With DFT (r2SCAN), we obtain for tetragonal Mn₄YLaSi₄ (103) (P4/mmm, No. 123) a specific surface energy of 1.25 J m-2. Calculations on tetragonal CdCu₂SiS₄ (I4̄2m, No. 121) with DFT (r2SCAN) yield an ε_s of 9.5. Calculations on orthorhombic MoTi (Cmmm, No. 65) with revTPSS yield a net spin moment of 0.00 μB/atom. Calculations on TiV3C4 (I4/mmm) with G₀W₀@r2SCAN yield an excited-electron lifetime at 2 eV from one-shot GW of 2.7 fs, a G0W0 electron inelastic mean free path at 2 eV of 0.6 nm, a G0W0 electron inelastic mean free path at 5 eV of 0.8 nm, a quasihole lifetime at 2 eV from one-shot GW of 8.2 fs and a hole IMFP at 2 eV (G0W0) of 5.6 nm. With r2SCAN+rVV10, we obtain for orthorhombic Er₄O₄S₃ (Amm2, No. 38) a shear elastic modulus of 54 GPa and a Young's modulus of 140 GPa. Calculations on triclinic La₁₀C₄I₁₅ (P1̄, No. 2) with r2SCAN+rVV10 yield a shear elastic modulus of 14 GPa and a Young's modulus of 36 GPa. With DFT (r2SCAN), we obtain for monoclinic Ti₃PbO₇ (P2₁/m, No. 11) a shear elastic modulus of 73 GPa and a Young's modulus of 189 GPa. Calculations on tetragonal CuLuAs₂ (P4/nmm, No. 129) with DFT (r2SCAN) yield a net spin moment of 0.00 μB/atom. Calculations on HfPt4Zn3 (Pmma) with DFT (r2SCAN) yield an E_f of -0.80 eV/atom. With DFT (r2SCAN), we obtain for monoclinic Sc₆N₅ (C2/m, No. 12) a λ_ep⟨(ħω)²⟩ with the r²SCAN functional of 467 meV² and an ω_log of 45.8 meV. Experiment gives MgCaSiO4 (Pnma) a density of 3.046 g/cm³ (monticellite, 298 K). With hybrid DFT (HSE06), we obtain for monticellite (MgCaSiO₄) a calculated lowest direct bandgap of 6.52 eV, a crystallographic density D_x of 3.05 g/cm3 and an energy above the convex hull of competing phases of -17 meV/atom. Calculations on orthorhombic PtYGe₂ (Immm, No. 71) with DFT (r2SCAN) yield an E_f of -0.94 eV/atom. With G₀W₀@r2SCAN (with r2SCAN's spin-orbit coupling added), we obtain for tetragonal InO (I4/mmm, No. 139) a calculated G0W0+SOC direct band gap of 2.01 eV and a calculated difference between the direct and fundamental band gaps (G0W0+SOC) of 0.00 eV. Calculations on orthorhombic Ga₂Sr₂S₅ (Pbca, No. 61) with AMSET (on r2SCAN's bands) yield an electron mobility (μ_e) in the PD of 7.6 cm²/Vs and a μ_h (photodiode) of 7.5 cm²/Vs. Calculations on rhombohedral Tl₂HgO (R3m, No. 160) with DFT (r2SCAN) yield a crystallographic density D_x of 10.34 g/cm3, an energy above the convex hull of competing phases of 9 meV/atom and an E_coh of 2.36 eV/atom. With DFT (r2SCAN), we obtain for PtAg3 (Pm-3m) a r2SCAN plasma frequency of 7.14 eV, a r2SCAN square-wire resistivity ρ (w = 8 nm, T = 300 K) of 16.6 μΩ-cm, a r2SCAN electron-phonon resistivity at 77 K in the Ziman approximation of 0.49 μΩ-cm, a Drude momentum relaxation time at T = 300 K calculated with r²SCAN of 36.5 fs, a r2SCAN phonon-limited TCR at 300 K of 0.350 % per K and a r2SCAN electrical resistivity anisotropy ratio (max/min) of 1.00. Calculations on Fe2WO6 (P42/mnm) with r2SCAN+U yield a shear elastic modulus of 101 GPa and a Young's modulus of 262 GPa. Calculations on orthorhombic Tl₂Ho₅Sb₂ (401) (Cmce, No. 64) with DFT-PBEsol yield an electron work function of 3.65 eV. With PBEsol, with HSE06's band energies, we obtain for CdSiAsP (I212121) a ρ_acoustic/ρ_total for holes, to the nearest 5% of 5 %, a τ_m (holes) of 83 fs, a μ_p along the axis of maximum hole mobility, from full matrix elements of 520 cm²/Vs, an absolute value of the Seebeck coefficient S at p = 10¹⁸ cm⁻³ (p-type, same model) of 340 uV/K, a density of states effective mass m*_d of holes from HSE06 bands of 0.40 m₀ and a hole mobility weighted by the density-of-states effective mass to the power 3/2 of 90 cm²/Vs. Calculations on Sc6RhTe2 (P-62m) with DFT (r2SCAN) yield a crystallographic density D_x of 5.26 g/cm3, an energy above the convex hull of competing phases of 0 meV/atom, an E_coh of 4.66 eV/atom and a N(E_F) of 0.91 per eV per atom. With DFT (r2SCAN), we obtain for rhombohedral BaAl₂O₇B₂ (R32, No. 155) a shear elastic modulus of 29 GPa and a Young's modulus of 80 GPa. Experiment gives HgMg2 (phase not stated) a formation enthalpy of -79.9 kJ/mol (298 K, Knudsen effusion mass spectrometry). Calculations on orthorhombic HgMg₂ (Pnma, No. 62) with r2SCAN+rVV10 yield an E_f of -0.24 eV/atom. Calculations on Cs2LiNbS4 (Fddd) with r2SCAN+rVV10 yield a calculated Kane energy E_P of the lowest direct interband transition of 0.17 eV. Calculations on the (10-11) surface of CdAl2O4 (R-3) with DFT (r2SCAN) (remark: perhaps lowered by a distortion) yield a specific surface energy of 1.44 J m-2.